DFT results

Calculations on a pair made of In on the Ga site and B on the Ga site (In_Ga–B_Ga) in hexagonal GaN (charge 0, C1 symmetry, local vibrational mode: the 2nd highest of 7 found about its light atoms) with r²SCAN (remark: the defect has a further local mode, which wasn't calculated; may lie within the host's longitudinal optical band) yield a proportion of the vibrational mode's kinetic energy localised on the boron of the defect of 0.34, a modal KE fraction (N neighbour, 1.69 Å from defect B) of 0.13, a modal KE fraction (N neighbour, 1.62 Å from defect B) of 0.11, a modal KE fraction (N neighbour, 1.64 Å from defect B) of 0.07, a modal KE fraction (N neighbour, 1.68 Å from defect B) of 0.03 and a polar angle θ of the displacement relative to c (defect B) of 83 deg.